Calculated properties

- divacancy formed by removing two neighbouring Se atoms from the same plane of a free-standing 2H-WSe₂ monolayer: rev-vdW-DF2 thermodynamically stable charge state with the Fermi level at mid-gap 0.00 e
- substitutional Ti on the N site (Ti_N) in freestanding monolayer h-BN: r2SCAN+rVV10 thermodynamically stable charge state with the Fermi level at mid-gap 0.00 e
- La on W's site in free-standing monolayer 2H-WS2: HSE06 hybrid DFT (remark: a further charge may be stable; a charge is only barely stable) thermodynamically stable charge state with the Fermi level at mid-gap -1 e, maximum stable charge state 1 e, lower end of the range of stable charges -2 e
- Rh substituting for Mo in free-standing monolayer 2H-MoS₂: rev-vdW-DF2 thermodynamically stable charge state with the Fermi level at mid-gap 0.00 e